DFT results

Ga2 La2 Y1 in P4/mbm | DFT (PBEsol) | ω_log: 9.2 meV | clean-limit London penetration depth: 90 nm | ξ_clean: 79 nm | relative spread of the superconducting gap Δk across the Fermi surface: 18 % | product λ⟨ω²⟩ of EPC constant and mean square phonon frequency: 80 meV²
Be2 Cu1 Pd1 in P4/mmm | DFT (PBEsol) | ω_log: 22.1 meV | clean-limit London penetration depth: 31 nm | ξ_clean: 6260 nm | product λ⟨ω²⟩ of EPC constant and mean square phonon frequency: 378 meV²
As1 Mg1 Ni1 in F-43m | DFT (PBEsol) | ω_log: 15.7 meV | clean-limit London penetration depth: 41 nm | ξ_clean: 1126 nm | product λ⟨ω²⟩ of EPC constant and mean square phonon frequency: 150 meV²
Ga1 Ge1 Rh1 in F-43m | DFT (PBEsol) | ω_log: 3.8 meV | clean-limit London penetration depth: 55 nm | ξ_clean: 17 nm | relative spread of the superconducting gap Δk across the Fermi surface: 13 % | product λ⟨ω²⟩ of EPC constant and mean square phonon frequency: 179 meV²